Simulation summary

single Pt atom adsorbed on Si(111) with a monolayer of H (one atop each top-layer Si atom) by DFT (PBEsol) (remark: the same calculation in r2SCAN+rVV10 missed its lab check on metal adatoms; it lies within the top layers, so is no ordinary adatom) → adatom adsorption energy, E_ads = E(slab+atom) − E(slab) − E(atom) -5.520 eV
gaseous PbH4, name: lead tetrahydride by PBE0-D3(BJ)//ωB97X-D3(BJ) (remark: not checked against measurements; the ion is at best metastable) → electron affinity (adiabatic) 0.00 eV, first VDE of the corresponding monoanion 1.37 eV
gas-phase reaction P(NMe2)3 + HF → PF(NMe2)2 + HNMe2 by PBE0-D3(BJ) → absolute wavenumber of the transition state's imaginary normal mode 127 cm⁻¹, length of the F-H bond being cleaved at the first-order saddle point 1.982 angstrom, length of the P-N bond being cleaved at the first-order saddle point 2.371 angstrom, d_TS(N-H), forming bond 1.011 angstrom, d_TS(P-F), forming bond 1.795 angstrom
an isolated pair of neutral Al and Cu atoms, lowest electronic state found by scalar-relativistic r2SCAN → HOMO eigenvalue at an interatomic distance of 0.5 Å -4.92 eV, HOMO eigenvalue at an interatomic distance of 0.6 Å -5.32 eV, HOMO eigenvalue at an interatomic distance of 0.7 Å -4.76 eV, HOMO eigenvalue at an interatomic distance of 0.8 Å -5.68 eV, HOMO eigenvalue at an interatomic distance of 0.9 Å -5.01 eV, HOMO eigenvalue at an interatomic distance of 1 Å -4.61 eV
dissociative electron ionisation of an isolated TaCl5(AsH3) molecule into TaCl5⁺, neutral AsH3 and 2 outgoing electrons by r2SCAN-D4//ωB97X-D3(BJ) (remark: not checked against measurements) → thermochemical threshold at 0 K 10.50 eV
amorphous SiO2 network averaging 1/6 OH group per Si atom (model stoichiometry Si36O75H6), reaction Si-OH + NH3 → Si-NH2 + H2O of one molecule with one Si-OH bond, scission of one typical 1.61 Å bond, first shell of attacked Si: 4 O, of departing O: 1 H + 1 Si, O-centered angle involving this bond 123° by PBE0-D3(BJ) on r2SCAN+rVV10 geometries (remark: not checked against measurements; the glass is a bond-switching model) → relative energy ΔE of the reactant complex (free gas + empty glass = 0) -0.51 eV
niobium disilicide in P6_222, nitrogen displaced off-center from the niobium lattice site by PBEsol + defect scattering theory (remark: not checked against measurements) → Δρ_0,avg/c in the dilute limit 68.8 μΩ cm per at.%
gaseous Co(OSi(NH2)3)Cp by ωB97X-D3(BJ) (remark: a ground state's spin is unsure) → magnitude of the dipole moment 3.19 D
aqueous cleavage of the Si-Si bond of SiH(OH)-SiH2 in the ring SiH(OH)(SiH2)4 (a cluster model of amorphous silicon) by HF, associative pathway, 3 additional explicit waters, etchant concentration 1 mol/L by ωB97M-V/SMD//B3LYP-D4 (remark: this method missed its lab check) → E_el(reactant complex) − E_el(separated reactants) -36.9 kJ mol⁻¹, electronic energy of the first saddle point (Si–F bond making with 2 H transfers) relative to the separated-reactant asymptote -4.0 kJ mol⁻¹, ΔE_elec of the first intermediate (adduct) vs. separated reactants -14.8 kJ mol⁻¹, second-transition-state electronic energy ΔE measured from the isolated reactants (Si–Si bond scission) 11.8 kJ mol⁻¹, ΔE_el(separated reactants → IM2, bond broken and new group on the central atom) -4.3 kJ mol⁻¹, ΔE(TS3, H transfer) relative to isolated reactants 0.6 kJ mol⁻¹
thermal ALD of RuAl on Al-terminated RuAl(100) from Ru(tmm)(CO)3, then Al(N(CH3)2)3, then H2, doses: 10 Pa for 2 s then 100 Pa for 10 s then 100 Pa for 10 s, with 5 s purges, tmm: trimethylenemethane by a mean-field microkinetic model on RPBE//rev-vdW-DF2 (worse than guessing on published processes) (remark: this model missed its lab check; growth from the precursor alone may be false; the model has no sink for the precursor's carbon, so any that stays limits growth; no growth of RuAl, with solid C favoured; that may be false, as this functional puts deposition too far uphill; the co-reactant alone keeps depositing its own metal; not yet steady) → net growth per cycle (GPC) of Al at 200 °C 0.0061 atoms/nm², net growth per cycle (GPC) of Ru at 200 °C 0.00 atoms/nm², net growth per cycle (GPC) of Al at 300 °C -0.013 atoms/nm², net growth per cycle (GPC) of Ru at 300 °C 0.00 atoms/nm²
gaseous WF5(OEt)⁻, doublet, anion of: ethoxopentafluorotungsten by ωB97X-D3(BJ) → Hirshfeld charge q(W) 0.68 e, lowest Hirshfeld (stockholder) charge at any one fluorine centre -0.30 e, maximum Hirshfeld atomic charge q_max(F) -0.26 e, Hirshfeld fragment charge of the ethoxido ligand -0.21 e, Hirshfeld spin density on W 0.79, minimum stockholder (Hirshfeld) spin population at an individual F atom 0.00
two-atom system of uncharged K and Ir in free space, lowest-energy electronic solution found, vs. two non-interacting atoms by scalar-relativistic r2SCAN (remark: not checked against measurements; lacks spin-orbit coupling, which matters here) → E_int at R = 1.6 Å 6.976 eV, E_int at R = 1.8 Å 1.995 eV, E_int at R = 2 Å -0.116 eV, E_int at R = 2.2 Å -1.156 eV